1. monoclinic As3NSn2Zn2 (C2, no. 5), Sn vacancy (VSn), in equilibrium with the phases into which the crystal would decompose: r²SCAN with HSE06 band edges (remark: further charges may be stable) defect formation energy ΔHD,q (q = +2, EF = EV) 1.39 eV, defect formation energy ΔHD,q (q = 0, EF = EV) 1.47 eV
2. monoclinic BiO4Y (P2/c, no. 13), Y on the Bi site (YBi), in equilibrium with the phases into which the crystal would decompose: r²SCAN with HSE06 band edges (remark: further charges may be stable) defect formation energy ΔHD,q (q = 0, EF = EV) 2.21 eV, defect formation energy ΔHD,q (q = -1, EF = EV) 3.56 eV, defect formation energy ΔHD,q (q = -2, EF = EV) 4.68 eV